Computed values

With r²SCAN, we obtain for the oxygen vacancy (V_O) close to the interface of arsenic-terminated In0.5Ga0.5As(001) with Al2O3 (5.2 Å into amorphous Al2O3 from interface 1, the upper As-terminated In0.5Ga0.5As(001) face against Al2O3) (remark: one site in one model; one charge is only metastable; the glass itself may hold the carrier; the same calculation in HSE06 missed its lab check) an E(+1/0) − EV, with EV of In0.5Ga0.5As of 0.63 eV.